Crystal & Symmetry & Theory & Result \\
\hline
orthorhombic BiFO6Ta2 & Imma & r2SCAN shifted to the HSE06 gap & optical absorption edge at 1 μm⁻¹ (direct transitions only) 4.42 eV; theoretical offset of the absorption onset above the band gap 0.64 eV; optical absorption edge at 10 μm⁻¹ (direct transitions only) 5.14 eV; linear absorption coefficient (direct transitions, 589 nm) 0.00 per μm; ideal solar cell efficiency for a 0.5 μm thick absorber with direct absorption only 0.0 % \\
orthorhombic AgBa2Sb3 & Fmmm & r2SCAN+rVV10 & Ba 5p orbital occupancy per atom 6.0; occupied Ba 5p band center relative to the Fermi level -13.96 eV; Ag 4d orbital occupancy per atom 9.8; occupied Ag 4d band center relative to the Fermi level -5.22 eV; Sb 5s orbital occupancy per atom 1.8; occupied Sb 5s band center relative to the Fermi level -9.30 eV \\